First-principles data

r2SCAN meta-GGA gives an In atom (bonded to 5 O; 2.81 Å from the defect) at interstitial H (charge -1; as H on metal; nearest metals Zn at 1.7 Å, In at 1.8 Å, In at 2.8 Å, Ga at 3.3 Å and Zn at 3.5 Å) in amorphous InGaZnO4 (cooled at 3 K/ps) (remark: not checked against measurements; a learned potential made the glass; usually not the lowest form at this charge; without the cell's charged background, about 0.2 eV higher per unit of positive charge; with the core hole its sign may differ) an initial-state contribution to the In 1s binding energy shift from the average over In atoms in the defect-free film of 0.37 eV and an In 1s BE shift (initial state only, same atom, defective minus pristine) of -0.14 eV.